Formula; Space group; Functional; Result
Pd6AgZn; C2/m; r2SCAN; "mean Bader basin volume (Pd) 15.6 Å³; mean Bader basin volume (Ag) 14.9 Å³; mean Bader basin volume (Zn) 11.2 Å³"
Sc4MoSi3; I4/mcm; r2SCAN; "mean Bader basin volume (Sc) 11.6 Å³; mean Bader basin volume (Mo) 19.5 Å³; mean Bader basin volume (Si) 25.5 Å³"